r2SCAN + transition-state theory with r2SCAN vibrations predicts that tungsten disilicide (I4/mmm) (stoichiometric compound) (remark: this method missed its lab check on diffusion in compounds; a lower path may exist; uses lower magnetic states in which it wasn't relaxed; may not be converged with the cell's size) has a diffusion activation energy Q of W in the c direction at 300 °C (net atomic transport, not tracer) of 8.88 eV, a log10 of the mass-transport (non-tracer) diffusion coefficient of W along the c axis in cm²/s at 100 °C of -117.8, a log10 of the mass-transport (non-tracer) diffusion coefficient of W along the c axis in cm²/s at 300 °C of -76.0, a log10 of the mass-transport (non-tracer) diffusion coefficient of W along the c axis in cm²/s at 400 °C of -64.4, a frequency factor D0 for net transport of tungsten along c, as distinct from tracer diffusion of 100 cm²/s and an activation volume for net-transport (non-tracer) diffusion of W along the c axis of 1.40 atomic volumes.